{"compound": "WPd2Ag", "space_group": "P4/mmm", "method": "MACE-MPA-0 (machine-learned potential)", "enthalpy of formation [eV atom⁻¹]": -0.05}
{"compound": "trigonal W5Ti4", "space_group": "#164", "method": "rMS-RPBEl", "computed band-gap energy [eV]": 0.00}
{"compound": "orthorhombic Zn2NiCuSr", "space_group": "#63", "system": "on the lattice of SrNiAuZn2", "method": "PBEsol", "lowest zone-center optical phonon frequency (negative if imaginary) [cm⁻¹]": 45.58}
{"compound": "cubic Cd2Pt", "space_group": "#225", "method": "HSE06", "computed band-gap energy [eV]": 0.00}
{"compound": "rhombohedral Sb3GaS3Se3", "space_group": "#146", "system": "on the lattice of In3GaS3Se3", "method": "HSE06", "computed band-gap energy [eV]": 1.25}
{"compound": "ScInSb2S6", "space_group": "R3m", "system": "+3% biaxial strain in the (0001) plane", "method": "rVV10", "remark": "without LO-TO splitting", "highest phonon wavenumber at q = 0 (without LO–TO splitting) [cm⁻¹]": 284}
{"compound": "SrAuZn2Sn", "space_group": "I4mm", "method": "HISS", "lowest zone-center optical phonon frequency (negative if imaginary) [cm⁻¹]": 47.76}
{"compound": "trigonal Sr2CN2F2", "space_group": "#164", "system": "-1% uniaxial strain along [1-100]", "method": "r2SCAN", "strain energy [meV per atom]": 0.371, "uniaxial tensile stress (negative in compression) [GPa]": -0.706}
{"compound": "rhombohedral RhAgNa2Cl6", "space_group": "#146", "method": "HSE06", "density [g cm⁻³]": 3.053, "mean nearest-neighbour distance [Å]": 2.472, "lattice constant a [Å]": 6.722, "unit cell dimension c [Å]": 19.58, "mean distance between the silver site and the 6 closest atoms [Å]": 2.814}
{"compound": "rhombohedral Sc2OSeF2", "space_group": "#166", "method": "PBEsol", "reciprocal of the direction-averaged inverse hole effective mass [m_e]": 0.629, "modulus of rigidity (Hill average) [GPa]": 54.49, "VRH-averaged elastic modulus E [GPa]": 143.4, "C11 [GPa]": 197.9, "C12 [GPa]": 123.4}
{"compound": "Ca2Zn2SiAl", "space_group": "P-6m2", "method": "PET-OMAD-S (machine-learned potential)", "lowest zone-center optical phonon frequency (negative if imaginary) [cm⁻¹]": 33.62}
{"compound": "CuTlO2", "space_group": "R-3m", "method": "HSE06", "remark": "doubtful", "computed direct gap E_g,dir [eV]": 0.840}